indium gallium nitride (InGa2N3) [Cm], Cm order with 44% unlike pairs by PBEsol -> ρ 6.455 g/cm³, mean nearest-neighbour distance 1.974 angstrom, lattice constant a 17.15 angstrom, b-axis length 3.290 angstrom, length of lattice vector c 5.732 angstrom, interaxial angle β in the conventional cell 109.5 deg
tin silicide (SnSi11) [Pmm2] by SevenNet-0 (machine-learned potential) -> mean atomic volume 21.3 Å³ per atom
vacancy-ordered double perovskite Cs2TiCl6 by PBE -> static dielectric constant 7.1
magnesium copper phosphide (Mg3Cu3P4) [P-43m] by PET-OMAD-S (machine-learned potential) -> wavenumber of the lowest-lying optical phonon at the Brillouin zone centre (negative if imaginary) -29.08 cm^-1